DFT results

## AlIn<sub>2</sub>Sc<sub>3</sub>N<sub>6</sub> (P-3m1)
LDA results
theoretical maximum gap around the Fermi energy: 1.368 eV
theoretical gap between the highest occupied and lowest unoccupied levels: 1.368 eV

## ordered ScGa<sub>2</sub>Al<sub>0.5</sub>In<sub>0.5</sub>O<sub>6</sub> (C2)
MACE-MPA-0 (machine-learned potential) results
transverse elastic wave velocity in the polycrystal: 3.712 km/s
Debye temperature from elastic wave velocities: 543.0 K

## Mo<sub>2</sub>C (P-31m)
PBEsol results
density of electronic states g(E) within roughly 0.4 eV on either side of the Fermi level: 0.637 states/eV per atom

## Pb<sub>3</sub>TeO<sub>4</sub>I<sub>2</sub> (C2), V<sub>Pb</sub><sup>0</sup> defect (site 3 of 3), 30-atom cell, from the pure elements
r2SCAN results
formation energy: 4.3 eV

## (11-20) BiSnNi surface (R-3m), 6.4 Å film
r2SCAN results
specific surface energy: 0.7 J m⁻²

## (1 0 0) Pt<sub>7</sub>V surface (I4/mmm), 5.8 Å film
r2SCAN results
avg. NN distance r<sub>NN</sub>: 2.693 Å
slab thickness between the outermost nuclei: 3.832 Å
separation of the closest pair of atoms: 2.661 Å

## AlSiO3 (P-31m), (10-10) surface, 4.1 Å film
vdW-DF3-opt2 results
CBM depth below vacuum: 3.0 eV

## (1 0 0) AgK<sub>4</sub>Cl<sub>5</sub> surface (I4), 14.3 Å film
PBEsol results
specific surface energy: 0.2 J m⁻²